Computed values

PdPt3Si4 [Pm, no. 6], (010) biaxial strain ε∥ = +1%, ordered-cell indexing by GGA-PBEsol → unit-cell edge length a 5.631 Å, unit-cell parameter b 3.524 Å, cell parameter along the c axis 6.018 Å
HfO5W [Pm, no. 6] by GGA-PBEsol → unit-cell edge length a 3.879 Å, unit-cell parameter b 3.792 Å, cell parameter along the c axis 6.544 Å
LaMo6S8 [R-3, no. 148], Se dopant on a S site (Se_{S}) (4-fold site), 1 of 16 replaced by r²SCAN → unit-cell edge length a 9.243 Å, cell parameter along the c axis 11.56 Å, mean dopant-site bond length (CN = 4) 2.622 Å, change in cell volume per atom 0.881 %
C4Nb3Ta [Pmm2, no. 25], Mo dopant on a Ta site (Mo_{Ta}), 1 of 4 replaced by GGA-PBEsol → unit-cell edge length a 3.119 Å, unit-cell parameter b 10.63 Å, cell parameter along the c axis 5.402 Å, mean dopant-site bond length (CN = 6) 2.228 Å, change in cell volume per atom -0.499 %
HfS8Sn2Ti [C2/m, no. 12] by GGA-PBE → unit-cell edge length a 12.56 Å, unit-cell parameter b 7.415 Å, cell parameter along the c axis 7.170 Å
CuGaI4 [I-4, no. 82], Sn dopant on a Ga site (Sn_{Ga}), 1 of 5 replaced by GGA-PBE → unit-cell edge length a 6.671 Å, cell parameter along the c axis 11.59 Å, mean dopant-site bond length (CN = 4) 2.937 Å, change in cell volume per atom 2.995 %
AlAs2Ga [Cm, no. 8] by LDA → unit-cell edge length a 6.881 Å, unit-cell parameter b 11.91 Å, cell parameter along the c axis 6.542 Å, density 4.580 g/cm³, ⟨dNN⟩ 2.436 Å, angle between the a and c axes of the conventional cell 90.00 deg
GaInSe2, 2D form by GGA-PBEsol → unit-cell edge length a 3.875 Å, unit-cell parameter b 10.48 Å, vertical height h between the lowest and highest atoms 3.440 Å
PbS3Si [R3c, no. 161] by GGA-PBEsol → unit-cell edge length a 6.600 Å, cell parameter along the c axis 21.27 Å, density 4.117 g/cm³, ⟨dNN⟩ 2.217 Å, average nearest-neighbor distance around Pb (CN = 6) 2.935 Å
Ge3Si [P-4m2, no. 115], Al dopant on a Ge site (Al_{Ge}) (next to 4 Ge), 1 of 24 replaced by GGA-PBE → unit-cell edge length a 4.020 Å, cell parameter along the c axis 5.699 Å, mean dopant-site bond length (CN = 4) 2.478 Å, change in cell volume per atom 0.181 %
HgZnSeTe [R3m], Bi substituting for Te, 1 in 7 by GGA-PBEsol → unit-cell edge length a 4.249 Å, cell parameter along the c axis 21.69 Å, mean dopant-site bond length (CN = 4) 2.754 Å, change in cell volume per atom -0.279 %
HfTi3O8 [Immm] by GGA-PBE → unit-cell edge length a 6.075 Å, unit-cell parameter b 6.625 Å, cell parameter along the c axis 6.678 Å
Y2In2GaN5 [C2/m] by GGA-PBEsol → unit-cell edge length a 5.773 Å, unit-cell parameter b 3.335 Å, cell parameter along the c axis 13.23 Å, density 7.213 g/cm³, ⟨dNN⟩ 2.314 Å, average nearest-neighbor distance around Ga (CN = 6) 2.243 Å
Hf2Ta3NbN6 [P-6m2], Ti substituting for Nb, 1 in 4 by GGA-PBEsol → unit-cell edge length a 2.993 Å, cell parameter along the c axis 16.53 Å, mean dopant-site bond length (CN = 6) 2.170 Å, change in cell volume per atom -0.400 %
N2TaV [P-6, no. 174], Sb dopant on a Ta site (Sb_{Ta}) (site 2 of 3), Sb doping level: 16.7% by GGA-PBEsol → unit-cell edge length a 5.062 Å, cell parameter along the c axis 5.764 Å, mean dopant-site bond length (CN = 6) 2.357 Å, change in cell volume per atom 3.212 %
Mo3N4Ta, (10-10) slab, around 7 Å in thickness by GGA-PBEsol → unit-cell edge length a 2.846 Å, unit-cell parameter b 11.41 Å, ⟨dNN⟩ 2.112 Å, vertical height h between the lowest and highest atoms 6.342 Å
Pt3Se5Te [P3m1, no. 156], P dopant on a Se site (P_{Se}) (site 3 of 5), P doping level: 5% by r2SCAN+D3(BJ) → unit-cell edge length a 3.783 Å, cell parameter along the c axis 15.45 Å, mean dopant-site bond length (CN = 3) 2.419 Å, change in cell volume per atom -0.741 %
NiPd2PtSi4 [Pm, no. 6] by GGA-PBEsol → unit-cell edge length a 5.454 Å, unit-cell parameter b 3.473 Å, cell parameter along the c axis 5.906 Å, angle between the a and c axes of the conventional cell 90.25 deg
In4SSeTe2 [P3m1, no. 156], Bi dopant on a Te site (Bi_{Te}) (site 1 of 2), -1% biaxial strain in the (0001) plane (indexed on the ordered cell), 1 in 8 by PBE+D3(BJ) → unit-cell edge length a 4.097 Å, cell parameter along the c axis 17.08 Å, mean dopant-site bond length (CN = 3) 2.933 Å, change in cell volume per atom 0.543 %
1T-TaSe2 [P-3m1], Al substituting for Ta, under -3% of biaxial strain in the (0001) plane, 25% Al by PBE+D3(BJ) → unit-cell edge length a 3.337 Å, cell parameter along the c axis 6.270 Å, mean dopant-site bond length (CN = 6) 2.513 Å, change in cell volume per atom 0.347 %
Li2CoCl4 [Cmmm], Sb substituting for Co, 1 in 4 by GGA-PBEsol → unit-cell edge length a 7.201 Å, unit-cell parameter b 10.31 Å, cell parameter along the c axis 3.552 Å, mean dopant-site bond length (CN = 6) 2.634 Å
FeCr2S4 [I41/amd] by GGA-PBEsol → unit-cell edge length a 6.859 Å, cell parameter along the c axis 9.691 Å
MoSeTe [Pm] by PBE+D3(BJ) → unit-cell edge length a 6.143 Å, unit-cell parameter b 3.348 Å, cell parameter along the c axis 13.13 Å, angle between the a and c axes of the conventional cell 96.09 deg
CdO3Sn [C2/m, no. 12], N dopant on an O site (N_{O}) (next to 3 Cd and 1 Sn), N doping level: 5.56% by GGA-PBEsol → unit-cell edge length a 11.98 Å, unit-cell parameter b 3.251 Å, cell parameter along the c axis 7.410 Å, mean dopant-site bond length (CN = 4) 2.186 Å, change in cell volume per atom 0.681 %